{"formula": "CaYAu4Zn2", "sg": "P4/mmm", "xc": "DFT-r2SCAN", "Y 4d orbital occupancy per atom": 2.5, "centroid of the occupied Y 4d PDOS (E_F = 0) [eV]": -3.07, "Au 5d orbital occupancy per atom": 9.7, "centroid of the occupied Au 5d PDOS (E_F = 0) [eV]": -4.75, "Zn 3d orbital occupancy per atom": 10, "centroid of the occupied Zn 3d PDOS (E_F = 0) [eV]": -7.45}
{"formula": "cubic K₄NaZn₃F₁₂", "sg": "#229", "xc": "DFT-r2SCAN", "atomic volume [Å³/atom]": 13.6}
{"formula": "tetragonal Zr₂AuZn₂", "sg": "#127", "xc": "DFT-r2SCAN", "Zr 4d PDOS at E_F (states/eV/Zr atom)": 1.07, "Au 5d PDOS at E_F (states/eV/Au atom)": 0.094, "Zn 3d PDOS at E_F (states/eV/Zn atom)": 0.021}
{"formula": "tetragonal TiNiPd₆", "sg": "#123", "xc": "DFT-r2SCAN", "magnetization M [μB per atom]": 0.00}
{"formula": "monoclinic Cs₂K₄Zn₂O₅", "sg": "#12", "xc": "DFT-r2SCAN", "Zn–O nearest-neighbor distance [Å]": 1.87, "K–O nearest-neighbor distance [Å]": 2.61, "Cs–O nearest-neighbor distance [Å]": 3.07}
{"formula": "monoclinic Y₆Zn₂S", "sg": "#14", "xc": "DFT-r2SCAN", "electronic DOS at the Fermi energy [per eV per atom]": 0.50}
{"formula": "tetragonal Sr₅Si₂P", "sg": "#140", "xc": "DFT-r2SCAN", "K_0 [GPa]": 37}
{"formula": "triclinic Y₁₂SnSi₄S₂₈", "sg": "#1", "xc": "DFT-r2SCAN", "m_e* (9° from [100]) [m_0]": 2.5, "electron effective mass at 2° from the normal to the ab plane [m_0]": 2.7, "m_e* at 8° from b [m_0]": 8.0}